Simulation summary

sellaite (MgF2), substitutional Zr impurity at the Mg site by hybrid DFT (HSE06) -> no-phonon line energy for hole trapping by the defect in charge state +1 5.34 eV, Franck-Condon shift d_FC for capture of a hole by a center of charge +1 1.66 eV, mean phonon energy E_ph for capture of a hole by the +1 charge state 64 meV, HR factor S, lower limit (h⁺ capture, charge state +1) 25.7, classical barrier for nonradiative hole capture in charge state +1 2.05 eV, vertical emission energy for radiative hole capture by the +1 state 3.69 eV
one ruthenium atom on an unsupported 1H-MoS2 monolayer with a pair of sulfur vacancies stacked directly above one another in the two faces, as adsorbed, periodic sheet model with 79 atoms by HSE06+rVV10 on r²SCAN+rVV10 geometries -> HOMO energy referenced to vacuum at the atom-bearing face -5.88 eV, lowest unoccupied level relative to vacuum on the atom side -4.38 eV
a-LaAlO3, reaction La-O + NH3 → La-NH2 + H-O of one molecule with one La-O bond, transition state at one 2.28 Å bond chosen for its low TS energy, attacked La coordinated by 6 O, leaving O by 3 La at 103° and 114° to that bond by r²SCAN+rVV10 (remark: a learned potential made the glass; other bonds change too; the attacked bond doesn't fully break) -> atoms-in-molecules (AIM) charge on the La undergoing attack 2.13 e, net Bader charge on the departing O -1.36 e, Bader charge on the N atom of the molecule -1.55 e, partial charge (Bader) on the transferred H 0.55 e
one Nb atom on free-standing monolayer 1H-NbS2 with two S vacancies, one in each face and as close as they can be by r²SCAN+rVV10 on rev-vdW-DF2 geometries (remark: not checked against measurements; a trap on the path costs more to leave; noisy, as this method makes the sheet falsely magnetic) -> E_b for penetration through the sheet, from the landing site 1.68 eV
InGaZnO4 in a low-density amorphous state at 5.24 g/cm³, H atom (neighbours In at 1.84 Å (which has 4 O), In at 1.87 Å (4 O); nearest O at 2.40 and 2.58 Å) at interstitial H (charge -1; as H on metal; nearest metals In at 1.8 Å, In at 1.9 Å, Zn at 2.8 Å, Zn at 3.0 Å and Zn at 3.3 Å) by HSE06 on r²SCAN geometries (remark: such values missed their lab check, which had only other elements; a learned potential made the glass; usually not the lowest form at this charge; includes a lasting rearrangement of the glass) -> ²H QCC (C_Q) 0.059 MHz, quadrupole asymmetry parameter η 0.45
pristine C54-TiSi2(001), reaction Ru(EtCp)(NC4H4) → Ru(EtCp)* + NC4H4* (Ru(EtCp)(NC4H4) = (ethylcyclopentadienyl)(pyrrolyl)ruthenium), supercell area of 1.57 nm² by RPBE//r²SCAN+rVV10 (remark: r2SCAN+rVV10 missed its lab check on barriers; a higher saddle may lie on the way; the adsorbed molecule has a nearly broken bond; the slab has a lower form) -> ΔE‡ (from the adsorbed state) 0.34 eV
N on O's site in amorphous In-Ga-Zn oxide (In:Ga:Zn = 1:2:1), at an O site originally bonded to Ga at 1.82 Å, Ga at 1.85 Å, Ga at 2.09 Å, Fermi level at the conduction band minimum, against ½N2 and ½O2 by DFT (r2SCAN) (remark: a learned potential made the glass; not checked against measurements, and a related check on crystals missed; one site in one model; includes a lasting rearrangement of the glass) -> ΔE_f (charge +1) 4.43 eV
monoclinic HfO2 in #14, substitutional P impurity at the O site, O site type: 4 × Hf at mean 2.20 Å, spin polarization 1 μB at q = +4 and 0 μB at q = +3 by DFT (r2SCAN) (remark: it has rearranged away from the named sites; one charge is never the lowest (negative U); such energies were too low in their lab check) -> vertical emission energy for radiative electron capture at charge state +4 2.66 eV, vertical photoionization energy for electron emission from charge state +3 4.42 eV
amorphous Si3N4 with 4.3 NH2 and 4.3 NH per nm², reaction [C2H3O2]* + HfCp2Cl2 → Cl* + [C2H3O2]Hf(C5H5)2Cl (HfCp2Cl2 = dichlorobis(cyclopentadienyl)hafnium) at a full inhibitor layer of acetic acid (bound by AcOH + NH2* → C2H3O2* + NH3; 4.3 per nm²), less one molecule per cell,, 1.16 nm² cell, gas at 10 Pa by transition-state theory on ωB97M-V//r²SCAN+rVV10 (remark: not checked against measurements; its edge-sharing tetrahedra may be unusually reactive; one patch of a glass that a learned potential made; the slab has a lower form; with estimated vibrations) -> log10 of the net rate per site in s⁻¹ at 150 °C, ignoring competing reactions -20.3, log10 of the net rate per site in s⁻¹ at 250 °C, ignoring competing reactions -16.8, log10 of the net rate per site in s⁻¹ at 350 °C, ignoring competing reactions -14.5
non-crystalline In–Ga–Zn oxide with [In]:[Ga]:[Zn] = 4:1:1, In atom (bonded to 5 O at 2.04 to 2.33 Å), defect-free, melt-quenched sample 4 by DFT (r2SCAN) (remark: such values missed their lab check, which had only other elements; a learned potential made the glass) -> C_Q (e²qQ/h) of ¹¹⁵In -311 MHz, quadrupole asymmetry parameter η 0.30
GaN, pair made of a missing N atom and a substitutional Sc impurity at the Ga site, N↑ − N↓ equivalent to 0 μB at q = +3 and 1 μB at q = +2, higher-lying local minimum at q = +2 by r²SCAN + one-dimensional multiphonon theory with HSE06 coupling (remark: the pair isn't bound at some charges; one vibration describes it poorly; one charge would lose its carrier to a band; other routes probably dominate; such values missed their lab check badly, and real capture can be far faster) -> electron-capture cross section of the +3 charge state at 300 K, direct multiphonon process 1.1e-22 cm²
a single Pt adatom on Ni(111) by transition-state theory on r²SCAN+rVV10 with RPBE's prefactor (remark: this method missed its lab check on barriers; only a scale, as the barrier is under 3 kT) -> site-to-site jump frequency per path along the easiest direction at 250 °C 1.2e+11 s⁻¹, site-to-site jump frequency per path along the easiest direction at 400 °C 2e+11 s⁻¹